Simulation summary

With HSE06+D3(BJ), we obtain for trigonal Ga5Al3TeSe7 (space group P3m1) a formation enthalpy of -0.7 eV atom⁻¹.
Calculations on IrRhZnGa (space group F-43m) with rev-vdW-DF2 (remark: doubtful: it includes the strain energy of another functional's geometry) yield a formation enthalpy of -0.4 eV atom⁻¹.
Calculations on rhombohedral Mg2YPd4Al (space group R-3m) with optB88-vdW (remark: doubtful: it includes the strain energy of another functional's geometry) yield a formation enthalpy of -0.8 eV atom⁻¹.
Calculations on NbO2I (space group Pnma) with rev-vdW-DF2 yield a formation enthalpy of -2.3 eV atom⁻¹.
Calculations on monoclinic Mg2Ge2PSb3 (space group C2) with DFT-HSE06 yield a formation enthalpy of -0.2 eV atom⁻¹.
With DFT-PBEsol, we obtain for an isolated sheet of hexagonal SnAt2 (space group P63mc) (1 ML) (remark: doubtful: it includes the strain energy of another functional's geometry) a formation enthalpy of -0.5 eV atom⁻¹.
With MACE-MPA-0 (machine-learned potential), we obtain for tetragonal VSn2 (space group I4/mcm) a formation enthalpy of -0.1 eV atom⁻¹.
With DFT-HSE06, we obtain for orthorhombic CdZn2Te3 (space group Cmc21) a formation enthalpy of -0.6 eV atom⁻¹.